Simulation summary

When a Cu atom occupying a Cd lattice site (site 2 of 3) in monoclinic Cd3ZnSe2Te2 (Pm) (substituted fraction x = 1/12) is calculated with r²SCAN+SOC (remark: doubtful: it includes the strain energy of another functional's geometry), the ΔE_sub is 1.7 eV. We ran WC on a (001)-oriented film of Nb2Co7 (slab thickness of about 12 Å) and found that its electronic density of states near the Fermi level (within about 0.2 eV) is 1.343 states/eV per atom, its spin polarization near the Fermi level is -46.94 % and its largest on-site spin moment is 1.468 μ_B. We ran r²SCAN+SOC on Zr8OsRu (P-1) (remark: doubtful: it includes the strain energy of another functional's geometry) and found that its heat of formation is -0.3 eV per atom. We ran MACE-MPA-0 (machine-learned potential) on Nb2IrPdSi2 (Pmc21) (remark: without LO-TO splitting) and found that its maximum zone-center phonon frequency (no LO-TO splitting) is 342 cm-1. We ran TASK on monoclinic CrPd2Au6 (C2/m) (remark: not the ground state) and found that its magnetization M is 0.5 μ_B/atom. When the (11-20) face of trigonal RbGeSbBr6 (P312) (7.2-Å-thick slab) is calculated with DFT-r2SCAN, the EA is 3.5 eV. We ran DFT-r2SCAN on a two-dimensional structure of GeAsSe and found that its EA is 4.1 eV. When rhombohedral Co3Cu3Te8 (R-3m) is calculated with DFT-PBEsol, the electronic density of states near the Fermi level (within about 0.4 eV) is 0.538 states/eV per atom. When the (11-20) surface of LaZrSbO6 (P312) (8.1 Å film) is calculated with DFT-r2SCAN, the surface energy σ is 1.3 J/m2. We ran DFT-PBEsol on tetragonal MgTaRh2 (I4/mmm) and found that its lowest zone-centre optic mode frequency (negative when imaginary) is 131.8 cm-1. When a Mg atom occupying an In lattice site in tetragonal Pd2ZnIn (P4/mmm) (substituted fraction x = 1/8) is calculated with DFT-HSE06, the electronic density of states near the Fermi level (within about 0.4 eV) is 0.308 states/eV per atom. We ran DFT-HSE06 on a Cr atom occupying a Mn lattice site (next to 4 Mn and 4 Sn) in cubic Mn2CoSn (F-43m) (substituted fraction x = 1/16) (remark: doubtful: it includes the strain energy of another functional's geometry) and found that its ΔE_sub is 0.6 eV. We ran DFT-r2SCAN on the (001) surface of CrPd3Au (C2/c) (9.0 Å film) (remark: not the ground state) and found that its electron work function is 4.9 eV. When monoclinic ScAl2N3 (Cm) is calculated with DFT-r2SCAN, the a-axis length is 11.67 angstrom, the b-axis length is 3.238 angstrom, the c lattice constant is 7.621 angstrom and the β (conventional cell) is 103.1 deg. We ran WC on Na3VF6 (P21/c) and found that its largest on-site spin moment is 1.502 μ_B. We ran DFT-r2SCAN on a vanadium atom occupying a Cr lattice site in cubic Cr2Rh (Fd-3m) (substituted fraction x = 1/16) and found that its electronic density of states near the Fermi level (within about 0.4 eV) is 0.791 states/eV per atom. When the (11-20) face of rhombohedral TlO3Cl (R3m) (6.0-Å-thick slab) is calculated with HSEsol (remark: doubtful: it includes the strain energy of another functional's geometry), the surface energy σ is 0.1 J/m2. When the (100) face of orthorhombic RuAl2 (Fddd) (3.5-Å-thick slab) is calculated with DFT (LDA) (remark: doubtful: it includes the strain energy of another functional's geometry), the surface energy σ is 2.3 J/m2. When the (100) surface of Zr2RuGe2 (P4/mbm) (9.7 Å film) is calculated with r²SCAN+D3(BJ), the electronic density of states near the Fermi level (within about 0.2 eV) is 0.659 states/eV per atom. When the (010) face of monoclinic In3Ga2As4Sb (Cm) (8.5-Å-thick slab) is calculated with DFT (LDA), the EA is 4.1 eV. When a neutral S vacancy (site 2 of 2) in trigonal In5GaSe4S2 (P3m1) (36 atoms per supercell) is calculated with M11, the calculated largest E_g near the Fermi energy is 4.993 eV and the calculated E_gap (HOMO-LUMO) is 4.993 eV. We ran DFT-HSE06 on a Sn atom occupying a Zn lattice site in ilmenite-type zinc metagermanate (R-3) (substituted fraction x = 1/8) and found that its calculated largest E_g near the Fermi energy is 2.586 eV and its calculated E_gap (HOMO-LUMO) is 1.871 eV. When the (001) surface of RhNi4 (I4/mmm) (8.7 Å film) is calculated with r²SCAN+rVV10, the electron work function is 4.9 eV. We ran DFT (LDA) on the (110) face of cubic LaYAgAl (F-43m) (10.4-Å-thick slab) (remark: doubtful: it includes the strain energy of another functional's geometry) and found that its surface energy σ is 1.0 J/m2.